When an O atom (bonded to 1 In and 2 Ga; 2.87 Å from the defect) at an O vacancy holding two H (charge +2; as one H on metal and a hydroxyl; the missing O was bonded to 2 Ga and 1 Zn; nearest metals Ga at 1.9 Å, Ga at 1.9 Å, Zn at 2.6 Å, In at 3.6 Å and Ga at 3.8 Å) in low-density non-crystalline InGaZnO4 (mass density 5.24 g/cm³) is calculated with r2SCAN (remark: not checked against measurements; a learned potential made the glass; without the cell's charged background, about 0.2 eV higher per unit of positive charge; with the core hole its sign may differ), the initial-state O 1s binding energy relative to the average for oxygen in the defect-free film is -0.06 eV and the defect-induced initial-state shift in the O 1s binding energy of the same atom is -0.25 eV.
We ran r2SCAN on an O atom (bonded to 3 In and 1 Zn; 2.71 Å from the defect) at an O vacancy holding one H (charge +1; as H on metal; the missing O was bonded to 2 In and 2 Zn; nearest metals Zn at 1.8 Å, In at 2.1 Å, In at 2.5 Å, Zn at 2.6 Å and In at 3.1 Å) in a-InGaZnO (In:Ga:Zn = 3:1:2) (remark: not checked against measurements; a learned potential made the glass; without the cell's charged background, about 0.2 eV higher per unit of positive charge; with the core hole its sign may differ) and found that its initial-state O 1s binding energy relative to the average for oxygen in the defect-free film is 0.28 eV and its defect-induced initial-state shift in the O 1s binding energy of the same atom is 0.17 eV.
We ran r2SCAN on an O atom (bonded to 3 Ga; 3.33 Å from the defect) at interstitial H (charge -1; as a hydroxyl; nearest metals Ga at 2.4 Å, Ga at 2.7 Å, Ga at 3.6 Å, Ga at 3.7 Å and Ga at 3.7 Å) in amorphous Ga2O3 (a-Ga2O3) (remark: not checked against measurements; a learned potential made the glass; metals trap two of the electrons, and in HSE06 such forms are almost never as stable as charge +1; without the cell's charged background, about 0.2 eV higher per unit of positive charge; with the core hole its sign may differ) and found that its initial-state O 1s binding energy relative to the average for oxygen in the defect-free film is -0.27 eV and its defect-induced initial-state shift in the O 1s binding energy of the same atom is -0.13 eV.
When an O atom (bonded to 1 In, 1 Ga and 1 Zn; 2.45 Å from the defect) at interstitial H (charge -1; as H on metal; nearest metals Zn at 1.6 Å, Ga at 1.8 Å, In at 3.0 Å, In at 3.2 Å and Zn at 3.3 Å) in a-InGaZnO (In:Ga:Zn = 2:1:1) is calculated with r2SCAN (remark: not checked against measurements; a learned potential made the glass; usually not the lowest form at this charge; without the cell's charged background, about 0.2 eV higher per unit of positive charge; with the core hole its sign may differ), the initial-state O 1s binding energy relative to the average for oxygen in the defect-free film is -0.36 eV and the defect-induced initial-state shift in the O 1s binding energy of the same atom is -0.28 eV.
When an O atom (bonded to 1 In, 1 Ga and 1 Zn; to 1 In, 1 Ga and 2 Zn without the defect; 2.80 Å from the defect) at interstitial H (charge -1; as H on metal; nearest metals Zn at 1.6 Å, In at 1.9 Å, Ga at 2.8 Å, In at 2.9 Å and In at 2.9 Å) in a-InGaZnO (In:Ga:Zn = 1:2:1) is calculated with r2SCAN (remark: not checked against measurements; a learned potential made the glass; usually not the lowest form at this charge; without the cell's charged background, about 0.2 eV higher per unit of positive charge; with the core hole its sign may differ), the initial-state O 1s binding energy relative to the average for oxygen in the defect-free film is -0.17 eV and the defect-induced initial-state shift in the O 1s binding energy of the same atom is -0.38 eV.
When an O atom (bonded to 1 In, 1 Ga and 1 Zn; 2.82 Å from the defect) at an O vacancy holding two H (charge +2; as one H on metal and a hydroxyl; the missing O was bonded to 1 In, 1 Ga and 2 Zn; nearest metals Ga at 1.8 Å, Zn at 2.1 Å, In at 2.5 Å, Zn at 2.9 Å and Zn at 3.5 Å) in a-InGaZnO (In:Ga:Zn = 4:2:3) is calculated with r2SCAN (remark: not checked against measurements; a learned potential made the glass; without the cell's charged background, about 0.2 eV higher per unit of positive charge; with the core hole its sign may differ), the initial-state O 1s binding energy relative to the average for oxygen in the defect-free film is 0.60 eV and the defect-induced initial-state shift in the O 1s binding energy of the same atom is 0.16 eV.
When an O atom (bonded to 3 In; 3.52 Å from the defect) at an O vacancy (charge 0; the missing O was bonded to 3 In; nearest metals In at 1.9 Å, In at 2.0 Å, In at 2.3 Å, In at 3.5 Å and In at 3.8 Å) in a-InGaZnO (In:Ga:Zn = 10:1:1) is calculated with r2SCAN (remark: not checked against measurements; a learned potential made the glass; it may ionize in a larger cell; with the core hole its sign may differ), the initial-state O 1s binding energy relative to the average for oxygen in the defect-free film is -0.13 eV and the defect-induced initial-state shift in the O 1s binding energy of the same atom is 0.13 eV.
When an O atom (neighbours In at 2.04 Å (which has 4 O), In at 2.06 Å (5 O), In at 2.09 Å (5 O); 2.54 Å from the defect) at an O vacancy (charge 0; the missing O was bonded to 2 In and 1 Ga; nearest metals Ga at 1.6 Å, In at 2.2 Å, In at 2.6 Å, Ga at 3.0 Å and In at 3.6 Å) in amorphous In-Ga oxide (In:Ga = 3:1) is calculated with r2SCAN (remark: not checked against measurements; a learned potential made the glass; with the core hole its sign may differ), the initial-state O 1s binding energy relative to the average for oxygen in the defect-free film is 0.12 eV and the defect-induced initial-state shift in the O 1s binding energy of the same atom is -0.39 eV.